Computed values

* TiAs (P-6m2), -3% biaxial strain in the (0001) plane, other dimensions held: WC magnetization M 0.3 μ_B/atom